DFT results

CrNi5 [C2/m] by r²SCAN+rVV10 -> density 8.96 g/cm³, energy above competing phases 46 meV/atom, cohesive energy 4.67 eV/atom, states at Fermi level 1.20 per eV per atom